Formula  System  Theory  Remark  Mean number of cations bound to N  Average N–ligand distance in the first coordination shell [Å]  Mean Bader charge q<sub>B</sub> of nitrogen [e]  Shortest distance from O vacancy to N [Å]  min. N–N pair distance [Å]  Bond-vector change averaged over bonds far from the dopants [Å]
unsupported 7-cation-layer slab model of the (0001) surface of α-Al<sub>2</sub>O<sub>3</sub> (corundum, R-3c)  indexed on a 4.8 × 4.8 × 13.0 Å cell, 2×2 cell, bare, doped with 2 N for O and 1 O vacancy per 78 Å² cell, dopants in the second cation layer  r2SCAN+rVV10  not checked against measurements; includes a move of the O vacancy to the surface  5  1.970  -2.38  2.36  2.64  0.00